Task: estimate the r2SCAN result for a (212) slab of BiZn2O2(PO4) (space group Pnma, #62).
Answer: IP 6.8 eV

Q: What does r²SCAN+rVV10 give for a (11-20) slab of boron nitride (space group R3m, #160)?
A: The IP is 6.9 eV.

Task: estimate the r²SCAN+U+rVV10 result for a (0001) slab of Cs2Cu3O4 (space group R-3m, #166).
Answer: IP 2.2 eV

Q: What does r2SCAN give for a (0001) slab of CaRu2O6 (space group P-31m, #162)?
A: The IP is 6.4 eV.